{"formula": "NH2 adsorbed on hydroxylated monoclinic HfO2(-111), with 2.3 terminal OH and 2.3 bridging OH per nm²", "case": "coverage 0.76 per nm², intact", "xc": "HSE06-D3//r2SCAN+rVV10", "remark": "not checked against measurements", "adsorption energy (negative if bound) [eV]": -1.22}
{"formula": "bare ruthenium(0001)", "case": "tetrakis(dimethylamido)hafnium adsorbed on a full inhibitor layer of butanoic acid (bound by nPrCOOH → C4H7O2* + ½ H2; 6.3 per nm²), less one molecule per cell,, 1.57 nm² supercell, gas pressure 10 Pa", "xc": "transition-state theory on r2SCAN+rVV10", "remark": "not checked against measurements; with estimated vibrations", "log10 of the equilibrium fractional coverage by the intact molecule at 250 °C, ignoring reactions": -10.2}